Computed values

HSE gives Cu on Zn's site next to a vacancy of Zn in wurtzite ZnO [P63mc] (charge -1, spin 1, about Cs symmetry, nucleus: Zn with 4 O at 1.94 to 1.99 Å, 3.21 Å from the atom with the most spin, mean of 2 alike) (remark: the isotropic part lacks core polarization) a ⁶⁷Zn principal hyperfine coupling constant (smallest in magnitude) of -4.33 MHz, a middle ⁶⁷Zn A-tensor principal value (ordered by magnitude) of -5.34 MHz and a ⁶⁷Zn principal hyperfine coupling constant (largest in magnitude) of -6.51 MHz. harmonic transition-state theory on r2SCAN+rVV10//rev-vdW-DF2 predicts that AlBrCl₂* dissociation to AlCl₂* + Br* on the (110) face of the γ phase of TiAl, Al-terminated (remark: the same calculation in rev-vdW-DF2 missed its lab check on barriers; the slab's lower magnetic state isn't used) has a log10 of the rate constant of the forward reaction in s⁻¹ at 200 °C of 10.9, a log10 of the rate constant of the forward reaction in s⁻¹ at 300 °C of 11.2, a log10 of the rate constant of the forward reaction in s⁻¹ at 400 °C of 11.4, a log10 k_b (s⁻¹ per site, unit coverages) at 300 °C of 11.7 and a log10 of the reaction probability per gas-surface collision at 300 °C of 0.0. transition-state theory on ωB97M-V//r2SCAN+rVV10 gives the reaction O-[C3H9Si]* + AlEt3 → O-AlEt2* + [C3H9Si]Et (AlEt3 = triethylaluminium) at a full inhibitor layer of (dimethylamino)trimethylsilane (bound by SiMe3(NMe2) + H* → SiC3H9* + C2H7N; 2.8 per nm²), less one molecule per cell, on amorphous SiO2 with 4.1 OH per nm² (1.45 nm² cell, gas at 10 Pa) (remark: not checked against measurements; one patch of a glass that a learned potential made; the slab has a lower form; with estimated vibrations) a log10 of the rate constant from the adsorbed state in s⁻¹ at 250 °C of -9.1. r²SCAN gives Nᵢ in cubic AsGa (in the q = -1 charge state) (remark: rough, as an atom is too loosely held to be harmonic) a bond-stretching force constant k between N and its nearest As neighbor of 17.6 eV/Å², a bond-stretching force constant k between N and its nearest Ga neighbor of 14.9 eV/Å² and a N–Ga stretching force constant for the 2nd nearest Ga atom of 13.1 eV/Å². RPBE//r2SCAN+rVV10 gives the reaction Ge2H6(g) + H* → GeH3* + GeH4(g) (exchange with a surface group; the molecule's Ge atom gives one of its own H atoms to the leaving group, and takes the surface's) at a surface Si atom at a step's edge on H-terminated Si(001)-(2×1) with nonrebonded SB steps (in-plane supercell area 4.73 nm²) (remark: not checked against measurements) a forward reaction barrier from the adsorbed state of 1.37 eV, an apparent activation energy (TS relative to the separated reactants) of 1.60 eV, an energy barrier of the reverse surface reaction, from adsorbed products of 1.10 eV and an overall energy barrier including desorption (largest rise from any state to a later one) of 1.86 eV. RPBE gives a 4-atom Rh cluster on bare TaC(100) (unreacted with the surface) (remark: the same calculation in r2SCAN+rVV10 missed its lab check) an energy of the heaped or upright form less the flat-lying form of 0.68 eV. HISS predicts that interstitial H in amorphous In-Ga-Zn oxide (In:Ga:Zn = 5:1:3) (24 sampled sites that can trap electrons, Fermi level at the conduction band minimum) (remark: a learned potential made the glass) has a percentage of sites with q = +1 as the lowest-energy charge state of 100 %. optB88-vdW//rev-vdW-DF2 gives CH₃NH₂/IrAl(110) with mixed Al/Ir termination (remark: the same calculation in rev-vdW-DF2 missed its lab check) an energy of adsorption (negative = exothermic) of -1.11 eV and an E_form (ref. CH₄(g), NH₃(g), H₂(g)) of -0.08 eV. DD-r2SCAN gives Al_Ga in GaInO₄Zn [P2/m] (cations ordered, energetically most favourable configuration at each charge) (remark: not checked against measurements) a defect relaxation volume for q = 0 of -3.3 Å3, a strain derivative of the formation energy in charge state 0 under tensile biaxial strain in the (001) plane of 24 meV/% and a strain derivative of the defect formation energy under uniaxial tension along [100], charge state 0 of 6 meV/%. scalar-relativistic ωB97M-V gives an isolated pair of neutral Zn and Hg atoms (lowest electronic state found, relative to the separate atoms) (remark: not checked against measurements) a pair interaction energy at an interatomic distance of 2.4 Å of 0.621 eV, a pair interaction energy at an interatomic distance of 2.6 Å of 0.270 eV and a pair interaction energy at an interatomic distance of 2.8 Å of 0.102 eV. harmonic transition-state theory on RPBE//rev-vdW-DF2 predicts that the reaction MoCp(CO)2(NO)* → Mo(cyclo[CCHCHCHCH])(CO)2(NO)* + H* on Mo(110) precovered with 1.1 (Cp) per nm² (slab cell with a surface area of 1.75 nm²) (remark: it may split as it lands; the barrier may be too high, as the path starts above the reactants' lowest state; may be too fast, as any rise to the separated fragments isn't counted) has a log10 of the rate constant of the forward reaction in s⁻¹ at 200 °C of -11.7, a log10 of the rate constant of the forward reaction in s⁻¹ at 300 °C of -7.4 and a log10 of the rate constant of the forward reaction in s⁻¹ at 400 °C of -4.4. r2SCAN on HSE06 geometries gives Si on Ga's site next to a vacancy of Ga in wurtzite GaN [P63mc] (charge 0, spin 1, about C1 symmetry, nucleus: Ga with 4 N at 1.93 to 1.95 Å, 3.89 Å from the atom with the most spin, mean of 2 alike) (remark: the ground state is unsure; the isotropic part lacks core polarization; in a test radical the isotropic part was over 25% off the all-electron value) an isotropic hyperfine parameter a(⁶⁹Ga) of -51.1 MHz and a dipolar hyperfine coupling T(⁶⁹Ga) (A∥ = A_iso + 2T) of 0.53 MHz. ωB97M-V/SMD//B3LYP-D4 with 12 explicit outer waters predicts that [FeBr(H₂O)₅]²⁺ dissolved in water (high-spin octahedral, S = 5/2) has a Σq_IAO(outer H2O) of 0.83 e. ωB97M-V//ωB97X-D3(BJ) gives F atom elimination from TiF(OH) upon gas-phase electron capture to leave the Ti(OH)⁻ anion (remark: not checked against measurements) a thermochemical onset at 0 K of 5.77 eV. GGA-PBEsol gives monoclinic (P21/c) Hf0.5Zr0.5O2 with Gd on 12.5% of the cation sites and compensating vacancies on 3.12% of the O sites (clamped to the polar phase's (001) plane at +2% biaxial strain, in its own lowest orientation, one quasi-random Hf14Zr14Gd4O62 cell) (remark: not checked against measurements) a mean static relative permittivity at constant strain of 19.3, a static permittivity normal to the film at fixed strain, with its long axis in the film's plane and its twofold axis in the film's plane of 21.6, a ⟨ε_∞⟩ of 4.98, a smallest principal static relative permittivity, strain-clamped of 16.8, a second-largest principal static permittivity at constant strain of 19.5 and a largest principal static dielectric constant at fixed strain of 21.6. PBE0-D3(BJ)/SMD//B3LYP-D4 predicts that the reaction of H₂O with SiH₃Cl in water to give HCl and SiH₃(OH) (non-ionized species at 1 mol·L⁻¹ in pure water, solvent not modeled explicitly) (remark: checked against only a few measurements) has a ΔG of reaction (25 °C) of 11.2 kJ/mol. r2SCAN+rVV10 predicts that a freestanding anatase (I41/amd) TiO₂ (101) slab with 4 cation layers (2×1 supercell, 4 HF adsorbed on each surface per 39 Å² cell) (remark: not checked against measurements; some molecules are loosely bound and turn easily; sensitive to the arrangement of H) has a bond length averaged over cation layer 1 counting inward from the surface with the higher vacuum level E_vac of 1.929 Å, a bond length averaged over cation layer 2 counting inward from the surface with the higher vacuum level E_vac of 1.945 Å, a bond length averaged over cation layer 3 counting inward from the surface with the higher vacuum level E_vac of 1.945 Å and a bond length averaged over cation layer 4 counting inward from the surface with the higher vacuum level E_vac of 1.932 Å. scalar-relativistic MP2 gives an isolated pair of neutral Mn and Fe atoms (lowest electronic state found, spin-unrestricted) (remark: unlike r2SCAN's) a net unpaired electron count at an internuclear distance of 1.2 Å of 1. r2SCAN+rVV10 predicts that Ga-doped polar orthorhombic Hf₀.₅Zr₀.₅O₂ (Pca2₁) with Ga on 6.25% of cation sites and charge-compensating vacancies on 1.56% of O sites (stress-free, single Hf₁₅Zr₁₅Ga₂O₆₃ special quasirandom structure, collective polarization reversal through the Pbcm intermediate with oxygen crossing the cation planes) (remark: not checked against measurements) has a polarization switching barrier of 139.6 meV per formula unit, an energy of the polarization-reversed state with respect to the starting state, for a fixed dopant arrangement of 7.7 meV per formula unit and a spontaneous polarization P_s (half the switched charge along c) of 71.3 μC/cm2. HSE06-D3(BJ)//r2SCAN+rVV10 predicts that the reaction O-H* + GaEt3 → O-GaEt2* + C2H6 (first ligand exchange) on monoclinic HfO₂(1̄11) with hydroxyl coverages of 2.3 OH/nm² (terminal) and 2.3 OH/nm² (bridging) (in-plane supercell area 1.31 nm²) (remark: not checked against measurements; includes a rearrangement after desorption; other bonds change too) has an energy needed to release the adsorbed product into the gas phase of -0.68 eV. HSE06 (partly with r2SCAN force constants) + T-matrix and Boltzmann transport gives Mg_Ge in zinc blende Ge₀.₅Si₀.₅ (ordered cell, defect charge -2, defect density 1e20 cm⁻³, scattering by free carriers not included) (remark: the same calculation in r2SCAN missed its lab check on dopants that give free carriers; the change in the bonds probably reaches beyond the atoms calculated; the real, disordered material conducts heat much less well) a mean phonon scattering rate at 0.5 THz due solely to defect-induced IFC changes of 0.027 ns⁻¹, a mean phonon scattering rate at 1 THz due solely to defect-induced IFC changes of 0.46 ns⁻¹, a mean phonon scattering rate at 1.5 THz due solely to defect-induced IFC changes of 3.2 ns⁻¹, a mean phonon scattering rate at 2 THz due solely to defect-induced IFC changes of 42 ns⁻¹, a mean phonon scattering rate at 3 THz due solely to defect-induced IFC changes of 120 ns⁻¹ and a mean phonon scattering rate at 4 THz due solely to defect-induced IFC changes of 78 ns⁻¹. B2GP-PLYP-D3(BJ)//ωB97X-D3(BJ) gives gaseous 2-C4F6 (name: hexafluoro-2-butyne) (remark: not checked against measurements) a vertical detachment energy of the anion of 2.35 eV. r2SCAN-D4//ωB97X-D3(BJ) predicts that the gas-phase reaction CH3CH2SH + SiH(OSiH3)3 → H2 + Si(OSiH3)3(SCH2CH3) (second reactant: a molecular model of a hydride; surface modeled: silica) (remark: not checked against measurements) has an activation enthalpy ΔH‡ at 298 K for the singlet pathway from isolated reactants of 160.8 kJ/mol. r2SCAN+rVV10 gives a single Ru adatom on Cu(100) with Zn in a quarter of its top layer (remark: not checked against measurements; the added element's arrangement is assumed) a ΔE_hop, easy direction of 0.879 eV and a surface exchange barrier of 0.748 eV. HSE predicts that the polar Pca2₁ phase of ZrO₂ with 12.5 cat.% Y and 6.25 cat.% W (σ = 0, Zr₂₆Y₄W₂O₆₄ SQS (one configuration), monodomain, direction 1 = longest axis, direction 3 = +P defined from the fluorite structure) (remark: not checked against measurements) has a piezoelectric charge constant d33 of -2.3 pm/V, a piezoelectric charge constant d31 of -7.7 pm/V, a piezoelectric charge constant d32 of -2.2 pm/V, a piezoelectric charge constant d15 of -6.7 pm/V, a piezoelectric charge constant d24 of 5.8 pm/V and an effective piezoelectric coefficient d33,f of a clamped film along c of -4.68 pm/V. harmonic transition-state theory on r2SCAN+rVV10//rev-vdW-DF2 predicts that cyclo[CCH₂CHCHCHCHCHCH]* → cyclo[CCH₂CCHCHCHCHCH]* + H* on Si-terminated PtSi(011) (b < a < c) (remark: the same calculation in rev-vdW-DF2 missed its lab check on barriers) has a log10 of the rate constant of the forward reaction in s⁻¹ at 200 °C of -3.1, a log10 of the rate constant of the forward reaction in s⁻¹ at 300 °C of -0.3, a log10 of the rate constant of the forward reaction in s⁻¹ at 400 °C of 1.7 and a log10 k_b (s⁻¹ per site, unit coverages) at 300 °C of 1.1. r²SCAN predicts that Pb_Al in 2H-AlN (in the q = -1 charge state) has a d_Pb–N (3 nearest N) of 2.28 Å, a harmonic lead–nitrogen stretch constant for the 3 closest nitrogen atoms of 8.0 eV/Å², a distance between Pb and its 4th closest N neighbour of 2.55 Å and a k_stretch(Pb–N) for the 4th nearest N of 3.0 eV/Å². r2SCAN ΔSCF on r2SCAN+rVV10 geometries gives a Ru atom (bonded to 10 C) of intact adsorbed Ru(EtCp)2 on uncovered (0001) face of ruthenium (at a coverage of 0.99/nm²) (remark: not checked against measurements; at best metastable, as a reacted form is lower; less sure for a transition metal in a compound) an initial-state part of the Ru 3d5/2 shift (relative to Ru bonded to 10 C in gaseous Ru(EtCp)2, after adding the adsorbate-free surface's work function) of 2.16 eV. r2SCAN+rVV10 predicts that a short-circuited W(110)/Hf₀.₅Zr₀.₅O₂(001)/W(110) capacitor with a polar Pca2_1 film (8 cation planes thick, ordered alloy, bcc W strained to fit the film, abrupt single-domain model, polarization counted from cubic fluorite, with 1/2 H added for each outermost cation at its top interface, polarized away from the top interface, at the interface that the polarization points away from) (remark: not checked against measurements) has an interplanar distance from the film's interfacial cation layer to the nearest electrode plane of 2.84 Å, a first-layer buckling of the electrode of 0.28 Å, a net charge of the nearer electrode half by Bader partitioning, normalised to interface area of 4.51 e/nm², an average Bader charge per H atom in the film's outermost H layer of -0.48 e, an average Bader charge per O atom in the film's outermost O layer of -1.25 e and a height of the film's outermost H atom relative to its last cation plane of 1.70 Å. ωB97M-V//ωB97X-D3(BJ) gives the gas-phase dissociative electron attachment e⁻ + SbEtCl2 → SbCl2⁻ + C2H5 (remark: not checked against measurements; a ground state's spin is unsure) a thermochemical onset at 0 K of 0.51 eV. r2SCAN+rVV10 gives ZnEt2 adsorbed on a free monolayer of h-BN (molecularly adsorbed at 0.74 per nm²) (remark: not checked against measurements) an adsorption energy, defined as E(adsorbate/surface) − E(surface) − E(free adsorbate) of -0.48 eV. HSE predicts that interstitial Ni in ScAl7N8 [Cm] (an ordered alloy) has a d_NN(Ni–N) at q = +2 of 1.98 Å, a d_NN(Ni–N) at q = +1 of 1.86 Å, a d_NN(Ni–N) at q = 0 of 1.86 Å, a d_NN(Ni–N) at q = -1 of 1.89 Å and a d_NN(Ni–N) at q = -2 of 1.98 Å.